PBEsol predicts that IrCo4 (I4/mmm) has a shear sound speed (polycrystalline) of 3.264 km s⁻¹ and a Debye characteristic temperature from elastic data of 482.9 K.
B1WC predicts that a Bi substitutional on Se (site 3 of 6) in ordered In0.625Ga0.375Te0.25Se0.75 (P1, No. 1) (1 in every 12 substituted) (remark: doubtful) has a net spin magnetisation per cell of 0.500 Bohr magnetons and a largest local magnetic moment (spin contribution) of 0.140 Bohr magnetons.
PBEsol gives ordered Ba0.5Sr0.25Ca0.25S (Cmmm, No. 65) a Debye characteristic temperature from elastic data of 301.0 K.
HSE06 predicts that an Al substitutional on W in δ-tungsten mononitride (1 in every 18 substituted) (remark: doubtful: it includes the strain energy of another functional's geometry) has a substitutional energy of -2.3 eV.
r²SCAN+rVV10 predicts that neutral interstitial O in CdZn5S5Se (R3, No. 146) (24-atom supercell, elemental reference states) (remark: doubtful: it includes the strain energy of another functional's geometry) has an energy of formation of -0.1 eV.
HSE06 predicts that a Bi substitutional on Te in ordered PbSe0.75Te0.25 (P4/mmm, No. 123) (1 in every 4 substituted) (remark: doubtful) has a net spin magnetisation per cell of 0.000 Bohr magnetons and a largest local magnetic moment (spin contribution) of 0.000 Bohr magnetons.
r2SCAN predicts that a Se substitutional on Te in barium lanthanum telluride (BaLaTe2) (R-3m, No. 166) (1 in every 14 substituted) has a substitutional energy of -0.5 eV.
r2SCAN predicts that a neutral In vacancy (next to 2 As and 2 P) in In3GaPAs3 (P1) (32-atom cell) has a mean radial shift ⟨Δr⟩ of the defect's first neighbours (negative if inward) of -0.208 Å and a largest displacement magnitude among host-lattice atoms of 0.445 Å.
PBEsol+DMFT predicts that a (10-11)-oriented surface of V6Fe7 intermetallic (R-3m, No. 166) (3.9 Å thin film) has a max. long-lived d moment (PM state) of 2.222 Bohr magnetons, a largest unscreened (instantaneous) d-shell local moment of 2.653 Bohr magnetons and a ratio of the quasiparticle effective mass to the band mass of 3.892.
PBEsol gives a film with its surfaces parallel to the (100) planes of BaPdInSn2 intermetallic (thickness: approx. 10 Å, indexing: ordered cell, substitution: Cd for outermost In) a work function Φ of 3.6 eV.
MACE-MPA-0 (machine-learned potential) predicts that a Ga substitutional on Al (next to 8 Al and 6 Cr) in CrAl2 intermetallic (Cmcm, No. 63) (1 in every 32 substituted) has a substitutional energy of 0.2 eV.
HISS predicts that a film with its surfaces parallel to the (010) planes of magnesium cadmium mercury sulfide (MgCdHgS3) (film thickness ca. 8 Å, Miller indices {100} in the underlying tetragonal lattice, Te substitution at the outermost S positions) has a calculated VBM–CBM gap of 1.8 eV.
HISS predicts that the (10-10) surface of Ta2PdAl3 (P63/mmc) (13.4 Å film) has a work function Φ of 4.3 eV.
PET-OMat-S (machine-learned potential) gives a (11-20)-oriented surface of magnesium indium nitride (Mg2InN) (R-3m, No. 166) (4.8 Å thin film) a surface energy per unit area of 1.1 J/m².
PET-OMat-S (machine-learned potential) predicts that a Sr substitutional on Ca (4-fold site) in calcium tin hydride (Ca5Sn3H) (Fmmm, No. 69) (1 in every 20 substituted) has a substitutional energy of 0.2 eV.
LDA gives ScBiSb2Se6 (Cm, No. 8) an electron effective mass of 0.31 m0.
PET-OMat-S (machine-learned potential) gives scandium indium telluride (Sc3In2Te6) (C2/m, No. 12) a cell volume per atom of 32 Å^3/atom.
rev-vdW-DF2 gives Nb10Sn7 intermetallic (P-31m, No. 162) a DOS within ~0.4 eV of E_F of 0.672 states/eV per atom.
rVV10 gives a 2D sheet of hafnium titanium tin sulfide (HfTiSnS6) (Cm, No. 8) (2-layer-thick film) a cleavage energy E_cl of 0.4 J/m².
OFR2 gives K3Rb2AuO2Te (P-4m2, No. 115) a cell volume per atom of 31 Å^3/atom.
r2SCAN predicts that a (0001)-oriented surface of Au4Zn intermetallic (R-3m, No. 166) (11.4 Å thin film) has an avg. NN distance r_NN of 2.764 Å, a vertical distance between the film's topmost and bottommost nuclei of 8.997 Å and a separation of the closest pair of atoms of 2.660 Å.
r²SCAN+rVV10 predicts that a Na substitutional on Nb in monoclinic fergusonite lutetium orthoniobate (1 in every 4 substituted) (remark: doubtful) has a calculated largest eigenvalue gap in the neighborhood of the Fermi level of 2.269 eV.
HSE06 gives an In substitutional on Au in AuCuAl intermetallic (Ama2, No. 40) (1 in every 12 substituted) a DOS within ~0.4 eV of E_F of 0.203 states/eV per atom.
r2SCAN gives a neutral Cr antisite on the Ir site (site 3 of 4) in Cr2Ir9Ni intermetallic (P4/mmm, No. 123) (48-atom supercell) (remark: doubtful) a DOS within ~0.4 eV of E_F of 0.828 states/eV per atom, a spin polarization near E_F of 20.60 %, a net spin magnetisation per cell of 7.325 Bohr magnetons and a largest local magnetic moment (spin contribution) of 2.463 Bohr magnetons.